Simulation summary

Calculations on the reaction O-H* + WF6 → O-WF5* + HF on OH-terminated amorphous SiO2 (4.1 OH nm⁻²) (A = 1.45 nm² per cell) with r2SCAN+rVV10 (remark: one patch of a glass that a learned potential made; the slab has a lower form) yield a d(W–O) of the new bond in the product of 1.87 Å.
With r2SCAN+rVV10, we obtain for the reaction O-H* + WF6 → O-WF5* + HF (first ligand exchange) on (0001)-oriented α-Al2O3 with a hydroxylated surface, 15.3 bridge-bonded OH per nm² (A = 1.37 nm² per surface cell) a d(W-O) of the new bond, product of 1.78 Å.
Calculations on the reaction OH* + EtOH → OEt* + H2O (EtOH = ethanol) on amorphous WO3 with 4.1 OH per nm² (a model of tungsten's native oxide) (1.46 nm² cell) with r2SCAN+rVV10 (remark: one patch of a glass that a learned potential made) yield a d(W–O) of the new bond in the product of 1.84 Å.